According to r2SCAN, YBi3Ru4O14 (R-3m) has an Y 4d electron count per atom (filled states) of 1.1, an occupied Y 4d band center relative to the Fermi level of -5.03 eV, a Bi 6s electron count per atom (filled states) of 1.8, an occupied Bi 6s band center relative to the Fermi level of -9.60 eV, a Bi 6p electron count per atom (filled states) of 1.3 and an occupied Bi 6p band center relative to the Fermi level of -5.39 eV.
At the r2SCAN level, Hg3Tl (Pm-3m) shows a Hg 5d electron count per atom (filled states) of 10, an occupied Hg 5d band center relative to the Fermi level of -7.26 eV, a Tl 6s electron count per atom (filled states) of 2.0, an occupied Tl 6s band center relative to the Fermi level of -6.19 eV, a Tl 6p electron count per atom (filled states) of 2.1 and an occupied Tl 6p band center relative to the Fermi level of -3.56 eV.
According to r2SCAN+U, AlO₉Sr₃V₂ (P-3m1, trigonal) has an Al 3p electron count per atom (filled states) of 0.6, an occupied Al 3p band center relative to the Fermi level of -5.76 eV, a V 3d electron count per atom (filled states) of 2.9, an occupied V 3d band center relative to the Fermi level of -4.85 eV, an O 2p electron count per atom (filled states) of 5.1 and an occupied O 2p band center relative to the Fermi level of -4.03 eV.
According to r2SCAN, Al₁₂Pd₇Sr₂ (P-6, hexagonal) has a Pd 4d electron count per atom (filled states) of 9.3, an occupied Pd 4d band center relative to the Fermi level of -3.97 eV, an Al 3p electron count per atom (filled states) of 2.2 and an occupied Al 3p band center relative to the Fermi level of -3.42 eV.
According to r2SCAN+U, Mg₂NiO₆Sb (P2₁/m, monoclinic) has an O 2p electron count per atom (filled states) of 5.2 and an occupied O 2p band center relative to the valence band maximum of -2.66 eV.
At the r2SCAN+rVV10 level, Na₃Te₆U₂Y (C2/m, monoclinic) shows a Te 5p electron count per atom (filled states) of 4.7 and an occupied Te 5p band center relative to the valence band maximum of -2.77 eV.
At the r2SCAN+rVV10 level, Cl₂H₂Th (R-3m, rhombohedral) shows a Th 6d electron count per atom (filled states) of 2.2, a Th 5f electron count per atom (filled states) of 0.6, an occupied Th 5f band center relative to the valence band maximum of -1.33 eV, a H 1s electron count per atom (filled states) of 1.0, an occupied H 1s band center relative to the valence band maximum of -2.30 eV and a Cl 3p electron count per atom (filled states) of 5.3.
According to r2SCAN, CaO₆RhSb (P-31c, trigonal) has an O 2p electron count per atom (filled states) of 5.0 and an occupied O 2p band center relative to the Fermi level of -3.19 eV.
At the r2SCAN level, Cu2NiGeS4 (C2) shows a Cu 3d electron count per atom (filled states) of 9.7, an occupied Cu 3d band center relative to the valence band maximum of -2.20 eV, a Ni 3d electron count per atom (filled states) of 8.5, an occupied Ni 3d band center relative to the valence band maximum of -2.69 eV, a Ge 4s electron count per atom (filled states) of 1.3 and an occupied Ge 4s band center relative to the valence band maximum of -10.80 eV.
At the r2SCAN level, Ca₄Ir₃ (C2/c, monoclinic) shows an Ir 5d electron count per atom (filled states) of 8.4 and an occupied Ir 5d band center relative to the Fermi level of -2.62 eV.
At the r2SCAN level, Au₄Bi₃Pd₂ (C2/m, monoclinic) shows a Bi 6p electron count per atom (filled states) of 3.2 and an occupied Bi 6p band center relative to the Fermi level of -4.06 eV.
At the r2SCAN level, AuCuInSc (F-43m, cubic) shows an In 5s electron count per atom (filled states) of 1.3, an occupied In 5s band center relative to the Fermi level of -6.42 eV, an In 5p electron count per atom (filled states) of 2.8 and an occupied In 5p band center relative to the Fermi level of -3.21 eV.
At the r2SCAN level, Ag₂GaMg₃ (P4/mmm, tetragonal) shows an Ag 4d electron count per atom (filled states) of 9.9, an occupied Ag 4d band center relative to the Fermi level of -5.43 eV, a Ga 4s electron count per atom (filled states) of 1.6, an occupied Ga 4s band center relative to the Fermi level of -6.14 eV, a Ga 4p electron count per atom (filled states) of 3.1 and an occupied Ga 4p band center relative to the Fermi level of -2.96 eV.
At the r2SCAN level, AgGaMg (Pmma, orthorhombic) shows an Ag 4d electron count per atom (filled states) of 9.8, an occupied Ag 4d band center relative to the Fermi level of -5.41 eV, a Ga 4s electron count per atom (filled states) of 1.3, an occupied Ga 4s band center relative to the Fermi level of -6.24 eV, a Ga 4p electron count per atom (filled states) of 2.6 and an occupied Ga 4p band center relative to the Fermi level of -3.55 eV.
At the r2SCAN+rVV10 level, Ca₂I₆NaTl (R3, rhombohedral) shows a Tl 6s electron count per atom (filled states) of 2.0, an occupied Tl 6s band center relative to the valence band maximum of -3.73 eV, a Tl 6p electron count per atom (filled states) of 1.0, an I 5p electron count per atom (filled states) of 5.6 and an occupied I 5p band center relative to the valence band maximum of -1.48 eV.
At the r2SCAN+rVV10 level, Cs₆OS₆Si₂ (P2₁/c, monoclinic) shows a Cs 5p electron count per atom (filled states) of 6.0, an occupied Cs 5p band center relative to the valence band maximum of -7.78 eV, a Si 3p electron count per atom (filled states) of 1.9, an occupied Si 3p band center relative to the valence band maximum of -6.07 eV, an O 2p electron count per atom (filled states) of 5.1 and an occupied O 2p band center relative to the valence band maximum of -4.35 eV.
According to r2SCAN, As₃Rh₄Sn (Pm, monoclinic) has an As 4s electron count per atom (filled states) of 1.6, an occupied As 4s band center relative to the Fermi level of -12.07 eV, an As 4p electron count per atom (filled states) of 3.3 and an occupied As 4p band center relative to the Fermi level of -4.64 eV.
According to r2SCAN+U, MoO₆WZn₂ (P2₁/c, monoclinic) has a Zn 3d electron count per atom (filled states) of 9.9, an occupied Zn 3d band center relative to the valence band maximum of -6.21 eV, a W 5d electron count per atom (filled states) of 3.3, an occupied W 5d band center relative to the valence band maximum of -5.03 eV, a Mo 4d electron count per atom (filled states) of 4.1 and an occupied Mo 4d band center relative to the valence band maximum of -3.24 eV.
At the r2SCAN level, Au₂CrPd₈ (C2/m, monoclinic) shows a Cr 3d electron count per atom (filled states) of 4.7, an occupied Cr 3d band center relative to the Fermi level of -1.96 eV, a Pd 4d electron count per atom (filled states) of 9.3, an occupied Pd 4d band center relative to the Fermi level of -2.47 eV, an Au 5d electron count per atom (filled states) of 9.7 and an occupied Au 5d band center relative to the Fermi level of -4.06 eV.
At the r2SCAN+U level, Ba₃CrO₉Sn₂ (C2/m, monoclinic) shows a Ba 5p electron count per atom (filled states) of 5.9, an occupied Ba 5p band center relative to the valence band maximum of -10.40 eV, a Cr 3d electron count per atom (filled states) of 4.0, an occupied Cr 3d band center relative to the valence band maximum of -2.91 eV, a Sn 5s electron count per atom (filled states) of 0.6 and an occupied Sn 5s band center relative to the valence band maximum of -7.02 eV.
According to r2SCAN, CaAl12Si4O27 (P-3) has an Al 3p electron count per atom (filled states) of 0.7, an occupied Al 3p band center relative to the valence band maximum of -4.16 eV, a Si 3p electron count per atom (filled states) of 0.9, an occupied Si 3p band center relative to the valence band maximum of -4.93 eV, an O 2p electron count per atom (filled states) of 5.2 and an occupied O 2p band center relative to the valence band maximum of -2.97 eV.
According to r2SCAN, Ba₄In₃ (C2/c, monoclinic) has a Ba 5p electron count per atom (filled states) of 6.0, an occupied Ba 5p band center relative to the Fermi level of -14.42 eV, an In 5s electron count per atom (filled states) of 1.5, an occupied In 5s band center relative to the Fermi level of -5.08 eV, an In 5p electron count per atom (filled states) of 2.9 and an occupied In 5p band center relative to the Fermi level of -1.26 eV.
According to r2SCAN, KO₄PbRh (Imma, orthorhombic) has a Rh 4d electron count per atom (filled states) of 7.1, an occupied Rh 4d band center relative to the valence band maximum of -2.45 eV, an O 2p electron count per atom (filled states) of 4.9 and an occupied O 2p band center relative to the valence band maximum of -3.32 eV.
According to r2SCAN, BaLaSi4N7 (P63mc) has a Si 3p electron count per atom (filled states) of 1.2, an occupied Si 3p band center relative to the valence band maximum of -4.68 eV, a N 2p electron count per atom (filled states) of 4.4 and an occupied N 2p band center relative to the valence band maximum of -2.98 eV.